Simulation summary

With GAM, we obtain for monoclinic CaTeO₄ [P2/c] an orientationally averaged effective hole mass (harmonic average) of 3.182 m_e. Calculations on rhombohedral Y₂Mg₃O₆ [R3m] with GAM (remark: doubtful) yield an orientationally averaged effective hole mass (harmonic average) of 2.664 m_e. With LDA, we obtain for rhombohedral ZnSc₂O₄ [R3m] an orientationally averaged effective hole mass (harmonic average) of 1.023 m_e. Calculations on trigonal HgPbS₂ [P3m1] with PBEsol yield an orientationally averaged effective hole mass (harmonic average) of 0.787 m_e.